Computed values

We ran r2SCAN on YCu11Ga [C2/m] and found that its nearest neighbours (Cu–Cu) is 2.39 Å, its nearest neighbours (Cu–Ga) is 2.39 Å and its nearest neighbours (Y–Cu) is 3.01 Å.